At the DFT (r2SCAN) level, Ir5FeLa4 (space group C2, #5) shows a calculated density of 11.98 g/cm^3, an E_hull (compound itself excluded from the hull) of 113 meV atom⁻¹, an energy of cohesion of 6.20 eV per atom and a DOS(EF) of 0.60 per eV per atom.
At the r²SCAN+rVV10 level, the (010) surface of wurtzite-derived Zn2SbN3 (space group Cmc21) shows an E_vac − E_VBM of 4.97 eV.
At the HSE06 with spin-orbit coupling where it matters, at 300 K level, SnAg4Ge3P4H12I8Br4 (space group P1, #1) (carriers: holes) shows a valence-band DOS effective mass md* from HSE06 of 0.69 m_0.
At the DFT (r2SCAN) level, BaKHO (space group P4/nmm, #129) shows a shear modulus of 21 GPa and an E of 52 GPa.
According to DFT (r2SCAN), Hf3Rh2O9 (space group C2/c, #15) has a formation energy of -2.64 eV per atom.
According to DFT (r2SCAN), Al2Sr3N4 (space group Pnna, #52) has a calculated density of 4.39 g/cm^3, an E_hull (compound itself excluded from the hull) of -31 meV atom⁻¹ and an energy of cohesion of 4.74 eV per atom. In the lab, Al2Sr3N4 (orthorhombic) shows a density of 4.38 g/cm³ (single crystal, calculated from lattice parameters).
At the DFT (r2SCAN) level, tetragonal PbTiO3 (space group P4mm) shows a magnetization M of 0.00 μ_B/atom.
According to hybrid DFT (HSE06), Ga3Cs4BTe8 (space group Cc, #9) has a calculated energy band gap of 1.87 eV.
At the DFT (r2SCAN) level, MoW3C4 (space group P-6m2, #187) shows a B0 of 395 GPa.
According to DFT (PBEsol), Sc2CaO3F (space group Cmcm, #63) has a formation energy of -3.39 eV per atom.
At the DFT (r2SCAN) level, the (110) facet of AlOsTcNb (space group F-43m, #216) shows a vacuum work function of 4.66 eV.
According to r²SCAN+rVV10, the (10-14) facet of ScCsS2 (space group R-3m, #166) has a surface formation energy of 0.40 J/m².